Calculated properties

| Compound | Symmetry | Method | net spin moment [Bohr magnetons per atom] | observed |
|---|---|---|---|---|
| NiAs-type manganese bismuthide | - | DFT (r2SCAN) | 1.98 | saturation moment per atom = 1.98 μB (0 K) |
| K2PaUSe4 | P2/m | r²SCAN+rVV10 | 0.00 | - |
| YNi9Cu2 | P4/mbm | DFT (r2SCAN) | 0.43 | - |
| MnRh3In2 | P-3m1 | DFT (r2SCAN) | 0.79 | - |
| K2Rh2NpSe6 | C2/m | r²SCAN+rVV10 | 0.00 | - |
| Rb2Cu3HgF12 | C2/m | DFT (r2SCAN) | 0.08 | - |
| RbGeVTe3 | P2_1/m | r²SCAN+rVV10 | 0.33 | - |
| TlAcFe2O6 | Imm2 | r²SCAN+U | 0.00 | - |
| V4AuGa | Cmmm | DFT (r2SCAN) | 0.00 | - |
| Mn2V3Sb(PO4)6 | P1 | r²SCAN+U | 0.06 | - |
| Tl6RuO6 | R-3 | DFT (r2SCAN) | 0.15 | - |
| RbPdPuS3 | P2_1/m | r²SCAN+rVV10 | 0.66 | - |
| FeTh2S5 | C2/c | DFT (r2SCAN) | 0.00 | - |
| TaCr3Ga2C2 | P3m1 | DFT (r2SCAN) | 0.18 | - |
| Cu(PF6)F | Imma | DFT (r2SCAN) | 0.00 | - |
| Ti2FeIr9 | P4/mmm | DFT (r2SCAN) | 0.26 | - |